First-principles data

formula & symmetry & case & theory & result \\
\hline
hafnium tungstate & #164 & 2D slab, 1 layer thick & DFT-LDA & calculated E$_{gap}$ 3.67 eV \\
barium molybdate & #11 & - & GGA-PBEsol & hole effective mass (harmonic mean over directions) 3.202 m_e; shear modulus (VRH average) 15.21 GPa; aggregate Young's modulus Y (VRH) 40.35 GPa; isotropic Poisson ratio (VRH) 0.327; polycrystalline longitudinal sound velocity 3.483 km s⁻¹ \\